Computed values

## clean (111) surface of copper in comparison with amorphous SiO2 bearing 4.1 OH per square nanometer, initial uptake of Hf(NO3)4 after the inhibitor bis(dimethylamino)dimethylsilane (100 Pa; a layer with a one-molecule gap in each cell wherever it stays), p_precursor = 10 Pa
transition-state theory on optB88-vdW//r2SCAN+rVV10 (no better than guessing on published processes) results
remark: r2SCAN+rVV10 missed its lab check on sticking probabilities; first steps on ideal surfaces, not a film's selectivity; one patch of a glass that a learned potential made; the slab has a lower form; this approach missed its lab check on selectivity; uptake on Cu(111) may be too high; uptake on SiO2 may be too high
log10 of the uptake rate on Cu(111) over that on SiO2 (150 °C): 0.0
log10 of the uptake rate on Cu(111) over that on SiO2 (250 °C): 0.2
log10 of the uptake rate on Cu(111) over that on SiO2 (350 °C): 0.9